When Ta₂SbO₇ (space group P1, no. 1) is calculated with r²SCAN+rVV10, the formation energy per atom is -2.65 eV per atom.